First-principles data

Calculations on Ba8In3 (Pm-3m, cubic) with r²SCAN yield a plasma frequency of 1.48 eV, a rms Fermi velocity of 2.77 ×10⁵ m/s and a resistivity times mean free path of 68.1 ×10⁻¹⁶ Ω m².
With r²SCAN, we obtain for Ti2RuIr (Fm-3m) a plasma frequency of 4.42 eV, a rms Fermi velocity of 3.33 ×10⁵ m/s, a resistivity times mean free path of 9.56 ×10⁻¹⁶ Ω m² and a spin polarisation of current of 13 %.
Calculations on Ta2NbTe6 (C2/m, monoclinic) with r2SCAN+rVV10 yield a plasma frequency of 2.11 eV, a rms Fermi velocity of 3.39 ×10⁵ m/s, a resistivity times mean free path of 40.2 ×10⁻¹⁶ Ω m², a lowest plasma frequency of 1.20 eV, a highest plasma frequency of 3.22 eV and a resistivity times mean free path along best axis of 18.8 ×10⁻¹⁶ Ω m².
With r²SCAN, we obtain for LaAl11 (I41/amd, tetragonal) a plasma frequency of 5.25 eV, a rms Fermi velocity of 6.54 ×10⁵ m/s, a resistivity times mean free path of 13.0 ×10⁻¹⁶ Ω m², a lowest plasma frequency of 4.95 eV, a highest plasma frequency of 5.79 eV and a resistivity times mean free path along best axis of 10.9 ×10⁻¹⁶ Ω m².
With r²SCAN, we obtain for Y2Hf5Ir3 (Cmc21, orthorhombic) a plasma frequency of 1.92 eV, a rms Fermi velocity of 1.94 ×10⁵ m/s, a resistivity times mean free path of 27.6 ×10⁻¹⁶ Ω m², a lowest plasma frequency of 1.35 eV, a highest plasma frequency of 2.42 eV and a resistivity times mean free path along best axis of 17.9 ×10⁻¹⁶ Ω m².
With r²SCAN, we obtain for HfNiRhGa (F-43m, cubic) a plasma frequency of 2.47 eV, a rms Fermi velocity of 2.98 ×10⁵ m/s and a resistivity times mean free path of 26.3 ×10⁻¹⁶ Ω m².
With r2SCAN+rVV10, we obtain for Ba2UTiS6 (C2/m, monoclinic) a plasma frequency of 0.75 eV, a rms Fermi velocity of 1.25 ×10⁵ m/s, a resistivity times mean free path of 123 ×10⁻¹⁶ Ω m², a lowest plasma frequency of 0.63 eV, a highest plasma frequency of 0.86 eV and a resistivity times mean free path along best axis of 105 ×10⁻¹⁶ Ω m².
With r²SCAN, we obtain for SrRu2Ge2 (Fddd) a plasma frequency of 1.30 eV, a rms Fermi velocity of 2.50 ×10⁵ m/s, a resistivity times mean free path of 83.3 ×10⁻¹⁶ Ω m², a lowest plasma frequency of 1.02 eV, a highest plasma frequency of 1.73 eV and a resistivity times mean free path along best axis of 52.2 ×10⁻¹⁶ Ω m².
Calculations on BaIrSn2Ge (I4mm) with r²SCAN yield a plasma frequency of 3.43 eV, a rms Fermi velocity of 5.24 ×10⁵ m/s, a resistivity times mean free path of 23.8 ×10⁻¹⁶ Ω m², a lowest plasma frequency of 3.03 eV, a highest plasma frequency of 4.13 eV and a resistivity times mean free path along best axis of 16.9 ×10⁻¹⁶ Ω m².
With r²SCAN, we obtain for La2RhAg (R-3m) a plasma frequency of 2.95 eV, a rms Fermi velocity of 4.99 ×10⁵ m/s, a resistivity times mean free path of 29.8 ×10⁻¹⁶ Ω m², a lowest plasma frequency of 2.66 eV, a highest plasma frequency of 3.45 eV and a resistivity times mean free path along best axis of 22.1 ×10⁻¹⁶ Ω m².
Calculations on La3NiAl3Si2 (P-62m, hexagonal) with r²SCAN yield a plasma frequency of 2.28 eV, a rms Fermi velocity of 3.17 ×10⁵ m/s, a resistivity times mean free path of 33.0 ×10⁻¹⁶ Ω m², a lowest plasma frequency of 2.26 eV, a highest plasma frequency of 2.31 eV and a resistivity times mean free path along best axis of 30.8 ×10⁻¹⁶ Ω m².
Calculations on Y2Pd3AuAl4 (P-4m2) with r²SCAN yield a plasma frequency of 5.19 eV, a rms Fermi velocity of 5.66 ×10⁵ m/s, a resistivity times mean free path of 10.9 ×10⁻¹⁶ Ω m², a lowest plasma frequency of 4.30 eV, a highest plasma frequency of 5.59 eV and a resistivity times mean free path along best axis of 9.38 ×10⁻¹⁶ Ω m².